rigid-ion Morse (force field) predicts that the (0001) surface of h-MgO (space group P63/mmc) (10.6 Å film) has a surface energy of 0.88 J/m². Experimentally, MgO (Fm-3m) has a mean surface energy of 1 J/m² (298 K, in vacuum or inert gas).
PET-OMat-S (machine-learned potential) predicts that a (110)-oriented CdSnS2 surface (space group No. 123) (11.1 Å thin film) has a surface energy of 0.12 J/m².
DFT (PBEsol) predicts that a (10-10)-oriented NbMo2 surface (space group No. 164) (7.7 Å thin film) has a surface energy of 3.20 J/m².
revPBE predicts that a (001)-oriented AlSc2N3 surface (space group No. 71) (18.5 Å thin film) (remark: doubtful: it includes the strain energy of another functional's geometry) has a surface energy of 2.55 J/m².
r2SCAN meta-GGA gives a (010)-oriented Ti3MoN2 surface (space group No. 44) (4.2 Å thin film) a surface energy of 1.93 J/m².
DFT (PBEsol) predicts that the (100) surface of MgAg3 (space group I4/mmm) (4.1 Å film) has a surface energy of 1.11 J/m².
SevenNet-0 (machine-learned potential) gives a (010)-oriented BaSnS2 surface (space group No. 14) (12.5 Å thin film) a surface energy of 0.14 J/m².
r2SCAN meta-GGA predicts that a (001)-oriented InTaS2Se2 surface (space group No. 14) (6.3 Å thin film) has a surface energy of 0.23 J/m².
PET-MAD-S 1.6 (machine-learned potential) gives a (11-20)-oriented InAlPAs surface (space group No. 160) (4.1 Å thin film) a surface energy of 0.56 J/m².
AM05 gives a (11-20)-oriented CdSiCS surface (space group No. 156) (8.3 Å thin film) (remark: doubtful: it includes the strain energy of another functional's geometry) a surface energy of 0.52 J/m².
SevenNet-0 (machine-learned potential) predicts that the (0001) surface of C40 TaSi2 (space group P6422) (6.6 Å film) has a surface energy of 1.65 J/m².
DFT (PBEsol) predicts that the (11-20) surface of CaCdGeP2 (space group P63mc) (4.0 Å film) has a surface energy of 0.63 J/m².
MACE-MPA-0 (machine-learned potential) predicts that the (100) surface of TiMn2Sn (space group Ama2) (4.4 Å film) has a surface energy of 1.22 J/m².
PET-OMat-S (machine-learned potential) gives the (11-20) surface of SnPbSSe (space group P3m1) (4.1 Å film) a surface energy of 0.15 J/m².
PET-OMat-S (machine-learned potential) predicts that a (11-20)-oriented AuCuSn2 surface (space group No. 164) (6.3 Å thin film) has a surface energy of 0.68 J/m².
r2SCAN meta-GGA predicts that a (100)-oriented PtNiGeSi surface (space group No. 31) (7.0 Å thin film) (remark: doubtful: it includes the strain energy of another functional's geometry) has a surface energy of 1.53 J/m².